Simulation summary

At the HSE06 level, an O vacancy with 2 of its neighboring O swapped for 2 N, near the a-HfO₂/a-InGa₃Zn₂O₈ interface (0.7 Å into the amorphous InGa3Zn2O8 from interface 1) (remark: one site in one model; one charge is only metastable; the glass itself may hold the carrier; involves a charge at which two N have bonded as N2 or its anion; the defect moves or rebonds away from this site; includes a wider rearrangement of the stack; this method missed its lab check) shows an ε(+5/+4) − E_VBM, a-InGa₃Zn₂O₈ of 3.00 eV and an ε(+4/+3) − E_VBM, a-InGa₃Zn₂O₈ of 3.13 eV.